Calculated properties

Within DFT (PBEsol), GeSe3Sn2(11-20) surface (P3m1) (film thickness 4.1 Å) is found to have an E_vac − E_VBM of 4.79 eV. Cs5CuSb2(11-20) surface (R-3m) (film thickness 6.3 Å) was studied in HSE03, where its electron affinity equals 1.15 eV. Within HSE06 hybrid DFT, As-site Si (site 2 of 6) in AlAs6In6Sb (Cm) (1/18 substitution) (remark: doubtful: the cell isn't fully relaxed) is found to have a calculated highest occupied to lowest unoccupied eigenvalue gap of 0.000 eV. Ba2Cu2Cr2TeS5 (Pm) was studied in HSE06 hybrid DFT, where its largest atomic spin magnetic moment equals 3.122 Bohr magnetons. PbFCl-type FNdS(100) surface (film thickness 3.9 Å) was studied in HSE12, where its magnetic moment per atom equals 1.00 μB per atom. Within WC, Hf4N4Ti(001) surface (I4/m) (film thickness 6.8 Å) is found to have a DOS within ~0.2 eV of EF of 0.400 states/eV per atom. NbRu6Ta2Ti3 (P-3m1) was studied in r2SCAN+rVV10+SOC, where its DOS within ~0.4 eV of EF equals 0.990 states/eV per atom. Within DFT (PBEsol), AuPt2Zn3 (P4/mmm) is found to have a volume of 14.4 Å³/atom.